First-principles data

HSE06 gives the Si<sub>In</sub>–H<sub>i</sub> complex in indium phosphide InP (ground-state configuration in each charge state) (remark: the pair may not be bound) a transition level (2+/0) above E<sub>v</sub> of 0.76 eV, a pressure coefficient of the (+2/0) transition level relative to the valence band maximum of -43 meV/GPa and a d(E<sub>C</sub> − E<sub>T</sub>)/dp, +2/0 level of 132 meV/GPa.